DFT results

Formula  Symmetry  Case  Functional  Cell volume per atom [Å3/atom]
Sr2TiSnO6  I4/m  -0.8% uniaxial strain along [001]  CHGNet 0.3.0+D3(BJ) (machine-learned potential)  12.7
InGaPSb  Pmm2  +1.2% biaxial strain in the (100) plane  vdW-DF-cx  28.1